Simulation summary

Ba2SrIrO6 (Fm-3m)
functional: LAK
remark: not the ground state
net magnetic moment μ: 0.3 Bohr magnetons per atom

TaCoCr (P3m1)
functional: PBE
net magnetic moment μ: 1.0 Bohr magnetons per atom

MoReTe4 (P-6m2)
functional: LDA
net magnetic moment μ: 0.0 Bohr magnetons per atom

SmPd2Ga2 (I4/mmm)
functional: LDA
net magnetic moment μ: 1.2 Bohr magnetons per atom

AuInCr4S8 (F-43m), spins ferromagnetic
functional: HSE06
net magnetic moment μ: 0.9 Bohr magnetons per atom

Fe4Co2PtNi (Amm2), -3.6% uniaxial strain along [100], other dimensions held
functional: PBE
net magnetic moment μ: 1.9 Bohr magnetons per atom

Mn2PI (Cm)
functional: HSE06
net magnetic moment μ: 0.0 Bohr magnetons per atom

ordered MnSe0.5Te0.5 (P2/m), -3% strain applied along the [001] axis
functional: rSCAN
net magnetic moment μ: 0.0 Bohr magnetons per atom